crystal, symmetry, system, functional, remark, result
reaction NiCp(NO)(g) + 2 Al(CH3)3(g) + H2(g) → NiAl(s) + AlCp(g) + CO(g) + 1/2 N2(g) + 5 CH4(g), -, -, ωB97M(2) with measured sublimation enthalpies and rev-vdW-DF2's formation energy of the solid, the same calculation in ωB97M-V missed its lab check, enthalpy of reaction at 298 K -4.17 eV
MgO, Fm-3m, "Tc on Mg's site, charge 0, spin 1/2, about D4h symmetry, nucleus: Mg with 6 O at 2.09 to 2.12 Å, 2.99 Å from the atom with the most spin, mean of 4 alike", r2SCAN on HSE06 geometries, the isotropic part lacks core polarization, ²⁵Mg Fermi contact term a_iso -0.38 MHz; anisotropic ²⁵Mg hyperfine coupling constant b (A∥ = a + 2b) -0.14 MHz
decomposition of surface-bound CH3CH2I to surface-bound CH2CH2I and H on Mo(110) with 5.3 coadsorbed I atoms per nm², -, lateral cell area: 1.12 nm², r2SCAN+rVV10//rev-vdW-DF2, "not checked against measurements; the layer rearranges into a higher form than its reference, and a lower one may exist", reaction energy with each species adsorbed separately 0.40 eV
amorphous In-Zn oxide (In:Zn = 2:1), -, "In atom (bonded to 5 O; 2.63 Å from the defect) at two interstitial H from a split H2 (charge 0; as one H on metal and a hydroxyl; the metals nearest to either H are Zn at 1.7 Å, In at 2.1 Å, In at 2.6 Å, In at 2.8 Å and In at 2.9 Å)", HSE06 on r2SCAN geometries, "such values missed their lab check, which had only other elements; a learned potential made the glass", ¹¹⁵In NQCC (C_Q) -341 MHz
α-quartz SiO2(10-10) with 7.6 vicinal silanols per nm², -, "etch step (*O)3Si(OH) + HCl(g) → (*O)2SiCl(OH) + *OH (HCl breaking the Si-O back bond), 1.31 nm² slab model", transition-state theory on r2SCAN+rVV10, this method missed its lab check on barriers, log10 of the reaction rate per free site in s⁻¹ from the gas phase at 1 Torr and 25 °C -28.0; log10 of the reaction rate per free site in s⁻¹ from the gas phase at 1 Torr and 250 °C -15.0; log10 of the reaction rate per free site in s⁻¹ from the gas phase at 1 Torr and 600 °C -8.0; log10(k/s⁻¹) for barrier crossing from the adsorbed state at 25 °C -24.3; log10(k/s⁻¹) for barrier crossing from the adsorbed state at 250 °C -8.6; log10(k/s⁻¹) for barrier crossing from the adsorbed state at 600 °C -0.2
In-Zn-O in the amorphous phase (In:Zn at. ratio 1:5), -, "In atom (bonded to 5 O at 2.08 to 2.28 Å), defect-free, melt-quenched sample 5", DFT-r2SCAN, "such values missed their lab check, which had only other elements; a learned potential made the glass", ¹¹⁵In NQCC (C_Q) 335 MHz; EFG asymmetry parameter η 0.62
bixbyite In2O3, -, "molybdenum-hydrogen pair (Mo_In–H_i), 6-fold O-coordinated In site, mean distance 2.19 Å, total magnetic moment 1 μB for q = +3 and 2 μB for q = +2", DFT-HSE06, the pair isn't bound at some charges; such energies were too low in their lab check, vertical absorption energy for exciting an electron from the defect at charge +2 to the conduction band 1.63 eV
interstitial H atom near the interface of a HfO2 layer on Ge(001), -, "5.3 Å into the Ge from interface 2, the lower (001) face of Ge against HfO2, bonded to 2 Ge at charge +1, bonded to 1 Ge at charge -1, Fermi level at the VBM of Ge, against H2 molecules", DFT-r2SCAN, one site in one model; not checked against measurements, formation energy of the defect with charge q = 0 1.57 eV; formation energy of the defect with charge q = -1 1.69 eV
monoclinic P21/c HfO2 with 3.12% anion-site N doping and 1.56% of O sites vacant for charge compensation, -, "epitaxially matched to polar-phase (001) at 0% in-plane biaxial strain, oriented to minimize its own energy, Hf32O61N2 cell", r2SCAN+rVV10, -, mean BEC of Hf 5.10 e; mean BEC of N -3.07 e; mean BEC of O -2.57 e
wurtzite AlN with Li on 2.08% of the cation sites and Ti on 4.17% of the cation sites, -, "stress-free, one quasi-random Al45Ti2LiN48 cell, uniform polarization reversal through the layered hexagonal structure", DFT-PBEsol, the same calculation in r2SCAN+rVV10 missed its lab check; real films switch at far lower fields, "intrinsic coercive field from max. dE/dP along the path, forward switching 21.8 MV/cm; intrinsic switching field from the maximum slope of the energy path, backward 21.9 MV/cm"
interstitial H atom in the vicinity of the a-HfO2/a-In2O3 interface, -, "on the a-In2O3 side, 2.3 Å from interface 1, bonds: 1 O at charge +1, 2 In at charge -1, Fermi level at the valence band maximum of a-In2O3, chemical potential from H2 molecules", HISS, one site in one model; includes a wider rearrangement of the stack; not checked against measurements, formation energy of the defect with charge q = +1 -4.05 eV
"fluorinated wurtzite ZnO(10-10), with 11.9 F per nm²", -, "surface O atom (bonded to O and 2 Zn; 2.2 Å below the adsorbate-free surface's top heavy atom; one of 2 alike) beside reacted F2 (split into 2 × F (on Zn)), coverage 0.75 per nm²", HSE06 ΔSCF on r2SCAN+rVV10 geometries, "its lab check passed, but had no case like this; the surface is metastable, as it has a lower form; other products may be lower; less sure, as electrons probably drifted into a level that the hole pulls down", "EB(O 1s) (adsorbate-free surface E_vac = 0, calibrated to one experimental line) 538.85 eV; oxygen 1s core-electron binding energy shift (ΔCEBE) from the same level in the substrate 1.61 eV"
corundum (Al2O3), -, "carbon-silicon pair (C_Al–Si_Al), charge -1, spin 1/2, about C1 symmetry, nucleus: Al with 6 O at 1.81 to 2.07 Å, 2.82 Å from the atom with the most spin", DFT-HSE06, -, aluminum-27 nuclear quadrupole coupling eQV_zz/h 2.70 MHz; EFG asymmetry parameter η 0.14; integrated spin magnetization in the atom's Voronoi volume 0.006 electrons; s-orbital spin population in the atom's PAW sphere 0.002 electrons; PAW-sphere p spin population of the atom 0.003 electrons; Nd↑ − Nd↓ in the atom's PAW sphere 0.001 electrons
amorphous In-Ga-Zn oxide (In:Ga:Zn = 3:1:1), -, "O atom (bonded to 3 In; 2.98 Å from the defect) at interstitial H (charge -1; as a hydroxyl; nearest metals Zn at 2.6 Å, In at 2.9 Å, In at 2.9 Å, Ga at 3.0 Å and In at 3.1 Å)", DFT-r2SCAN, "not checked against measurements; a learned potential made the glass; it may ionize in a larger cell; metals trap two of the electrons, and in HSE06 such forms are almost never as stable as charge +1; without the cell's charged background, about 0.2 eV higher per unit of positive charge; with the core hole its sign may differ", "O 1s binding energy shift in the initial-state approximation, relative to the O mean in the pristine film -0.09 eV; defect-induced initial-state shift in the O 1s binding energy of the same atom 0.06 eV"
amorphous In-Ga-Zn-O (In:Ga:Zn = 1:4:1), -, "Ga atom (bonded to 5 O; 3.34 Å from the defect) at interstitial H (charge -1; as H on metal; nearest metals Ga at 1.7 Å, Zn at 1.8 Å, Ga at 2.8 Å, Ga at 3.0 Å and Ga at 3.1 Å)", DFT-r2SCAN, such values missed their lab check; a learned potential made the glass; usually not the lowest form at this charge, gallium-71 quadrupolar coupling C_Q -21.6 MHz; EFG asymmetry parameter η 0.70
monoclinic HfO2, "P21/c, no. 14", "silicon-yttrium pair (Si_Hf–Y_Hf), lowest-energy configuration for each charge state", DFT-r2SCAN, not checked against measurements, "P_min (q = -1, EF at VBM), lowest principal value of the elastic dipole tensor Pij (P > 0 for expansion) 6.9 eV; elastic dipole P_mid (intermediate eigenvalue, positive for outward expansion of the crystal), charge -1, EF = VBM 10.7 eV; maximum principal elastic dipole, charge -1, EF − E_VBM = 0 (positive for expansion) 19.6 eV"
acid hydrolysis of the Ge–Si bond in the SiGe cluster model Ge(OH)3-SiH3 by aqueous H3O⁺, -, "1 M etchant, 3 more waters treated explicitly, direct channel with no intermediate adduct, distinct from the lowest-lying path found", PBE0-D3(BJ)/SMD//B3LYP-D4, "this method missed its lab check; probably too high, as the hydronium must stay beside the bond; ωB97M-V's barriers for Ge and SiGe are far above those from measured etch rates", Gibbs free energy barrier at 25 °C (largest rise from the reactants or any preceding minimum) 226.4 kJ mol⁻¹
RhSi, Pnma, "interstitial Ar, Ar takes a site of Si and pushes that atom out, under 1 bar of Ar, if no compound forms", r2SCAN+rVV10 on rescaled r2SCAN geometries, "not checked against measurements; the small cell strains the interstitial, raising its energy", common logarithm of the equilibrium Ar-to-host atom ratio in solid solution at 100 °C -131.2; common logarithm of the equilibrium Ar-to-host atom ratio in solid solution at 400 °C -75.9; common logarithm of the equilibrium Ar-to-host atom ratio in solid solution at 800 °C -50.2
reaction Ir(cod)(Cp)* → Ir(Cp)* + cod* on Ir(211) precovered with 1.6 (Cp) per nm², -, "1.82 nm² cell, cod: 1,5-cyclooctadiene", harmonic transition-state theory on rev-vdW-DF2, "this method missed its lab check on clean surfaces' barriers; an adsorbate's ring lies on the surface, and has nearly left its metal; the barrier may be far too high, as the path may not begin at the reactant's lowest pose; the path may rise further; only an estimate, as no saddle converged; may be too fast, as any rise to the separated fragments isn't counted", log10 k_fwd (s⁻¹) at 200 °C -13.8; log10 k_fwd (s⁻¹) at 300 °C -8.8; log10 k_fwd (s⁻¹) at 400 °C -5.3
BN, F-43m, "C on N's site next to a vacancy of B, charge -1, nearly C3v symmetry", HSE06 at r2SCAN's lattice, -, mean C–B distance (defect C to 3 B neighbours) 1.556 Å
vapor-phase conversion of PtF6 to Pt(N(CH3)2)F5 by ligand exchange with SiH3N(CH3)2 (byproduct SiH3F), -, -, r2SCAN-D4 on a saddle from the learned potential OrbMol-v2, not checked against measurements; DFT didn't confirm this saddle; strong spin-orbit coupling is left out, "E(TS1) − E(separated reactants), triplet path, step 1 of 2 -155.0 kJ mol⁻¹"
HfSi2, Cmcm, "C49 structure, axes c < a < b, in tension along [100], other stresses relaxed", DFT-r2SCAN, -, tensile Cauchy stress σ at a strain of 1% 2.06 GPa; tensile Cauchy stress σ at a strain of 2.5% 4.97 GPa; tensile Cauchy stress σ at a strain of 5% 9.52 GPa; tensile Cauchy stress σ at a strain of 7.5% 13.5 GPa; tensile Cauchy stress σ at a strain of 10% 16.8 GPa
uncovered Cu(111) surface, -, "reaction Et* + H* → C2H6 (ligand's removal by adsorbed hydrogen; following C2H6 → Et* + H*), lateral cell area of 0.88 nm²", rev-vdW-DF2//r2SCAN+rVV10, not checked against measurements, reaction energy to the separated products -0.75 eV; pre-desorption reaction energy (to adsorbed products) -0.94 eV; energy cost of desorbing the gaseous product from the surface 0.19 eV
HfB2, "P6/mmm, no. 191", "solute V atoms, Δμi ≤ 0 and vacancy E_f ≥ 0 as the only bounds on the rich limits, no limits from other compounds", RPBE on r2SCAN geometries, the same calculation in r2SCAN missed its lab check; may not be converged with the cell's size; this route is in doubt, "equilibrium activation energy for diffusion by the Hf vacancy mechanism, relative to its most stable site (Hf-rich limit) 9.80 eV; activation energy for Hf-vacancy-mediated diffusion at equilibrium under B-rich conditions, referenced to the most stable site 6.86 eV"